Simulation summary

- a free-standing (111) film of 5 cation layers cut from polar orthorhombic (Pca21) HfO2, polar axis c, with 4 HF taken up on each face per 45 Å² cell: PBEsol on r2SCAN+rVV10 geometries (remark: not checked against measurements; some molecules are loosely bound and turn easily; sensitive to the arrangement of H) vacuum level at the polarization's positive face minus that at its negative face -2.42 eV
- a free-standing (111) film of 5 cation layers cut from polar orthorhombic (Pca21) Hf0.5Zr0.5O2, polar axis c, Hf and Zr in alternate planes, in-plane lattice relaxed, with areas as cut, with 1 × (OH⁻ added on the positive face and H⁺ added on the negative face) per 45 Å² cell: r2SCAN+rVV10 (remark: not checked against measurements; sensitive to the arrangement of H) vacuum level at the polarization's positive face minus that at its negative face 0.11 eV, change in ionisation energy from the bare film (from the bulk band edge, mean of both faces) -0.76 eV
- a free-standing (001) film of 6 cation layers cut from polar orthorhombic (Pca21) ZrO2, polar axis c, with 4 H2O taken up on each face and 1 × (H⁺ taken off on the positive face and H⁺ added on the negative face) per 27 Å² cell: LDA on r2SCAN+rVV10 geometries (remark: not checked against measurements; some molecules are loosely bound and turn easily; sensitive to the arrangement of H) vacuum level at the polarization's positive face minus that at its negative face -0.24 eV
- unsupported w-AlN(0001) film (P6_3mc, 6 cation layers), 2 H⁺ on the negative surface balanced by as many OH⁻ on the positive surface, adsorbed in a 33 Å² (2×2) cell: LDA on r2SCAN+rVV10 geometries (remark: not checked against measurements; unsure, as the film's gap is nearly or fully closed in r2SCAN+rVV10; sensitive to the arrangement of H) vacuum level at the polarization's positive face minus that at its negative face -2.67 eV
- unsupported w-ZnO(0001) film (P6_3mc, 4 cation layers), (2×2) surface cell of 36 Å², F⁻ added to the positive face and H⁺ to the negative face, 2 of each: r2SCAN on r2SCAN+rVV10 geometries (remark: not checked against measurements; sensitive to the arrangement of H) vacuum level at the polarization's positive face minus that at its negative face 1.87 eV
- unsupported w-GaN(0001) film (P6_3mc, 6 cation layers), 3 H⁺ on the negative surface balanced by as many NH<sub>2</sub>⁻ on the positive surface, adsorbed in a 35 Å² (2×2) cell: r2SCAN on r2SCAN+rVV10 geometries (remark: not checked against measurements; sensitive to the arrangement of H) vacuum level at the polarization's positive face minus that at its negative face 1.44 eV